Calculated properties

Compound & Symmetry & Method & Result \\
\hline
Li$_{2}$Hg$_{2}$Sn$_{2}$Sb$_{3}$As & Fmm2 & PBE & N(E) within ~0.2 eV of E$_{F}$ 0.223 states/eV per atom \\
PbSnSb2 & P-6m2 & PBE & N(E) within ~0.2 eV of E$_{F}$ 0.251 states/eV per atom; average electron speed at the Fermi level 6.746 10⁵ m/s \\